Calculated properties

Q: What does r²SCAN+rVV10 give for w-GaN:La with La at 33.3% of cation sites ((0001) film, -2% epitaxial strain, one Ga32La16N48 SQS supercell)?
A: The (Z*_11 + Z*_22)/2 of Ga, mean, with axis 3 along c is 2.69 e, the mean Z*_33 of Ga (3 ∥ c) is 2.84 e, the (Z*_11 + Z*_22)/2 of La, mean, with axis 3 along c is 3.93 e, the mean Z*_33 of La (3 ∥ c) is 4.06 e, the (Z*_11 + Z*_22)/2 of N, mean, with axis 3 along c is -3.11 e and the mean Z*_33 of N (3 ∥ c) is -3.25 e.